Calculated properties

The (010) surface of RhPtO4 (Cmmm) (12.8 Å film) was studied in PBE (remark: doubtful: it includes the strain energy of another functional's geometry), where its surface energy γ equals 0.90 J/m². Within r2SCAN, Cs2SnBrClI4 (#107) is found to have a mean atomic volume of 42.7 Å3/atom. A neutral Sn vacancy (site 1 of 3) in SiSn (P3m1) (24-atom cell, Si-rich) was studied in PET-OMat-S (machine-learned potential), where its E_f equals 2.27 eV. Within PBEsol, HfZrN2 (#166) is found to have a lattice parameter a of 3.194 Å, a c-axis length of 15.72 Å, a ρ of 10.68 g/cm3, a mean distance to the closest neighbouring atom of 2.246 Å and a smallest interatomic separation of 2.230 Å. Within LDA, the (001) surface of W2MoSi6 (C222) (19.8 Å film) is found to have a work function φ of 4.52 eV. the Pb3Se2Te(110) surface (#139) (12.5 Å film) was studied in PET-OMat-S (machine-learned potential), where its surface energy γ equals 0.10 J/m². the fct CoPt(110) surface (3.8 Å film) was studied in PBEsol, where its surface energy γ equals 2.52 J/m². Within PET-OMat-S (machine-learned potential), ZrFePdSi2 (#119) is found to have a GH of 78.50 GPa, an isotropic Young's modulus in the Voigt–Reuss–Hill (VRH) scheme of 203.4 GPa, a single-crystal elastic constant C11 of 235.1 GPa, a single-crystal elastic constant C12 of 130.9 GPa, a single-crystal elastic constant C13 of 116.1 GPa and a single-crystal elastic constant C33 of 302.3 GPa.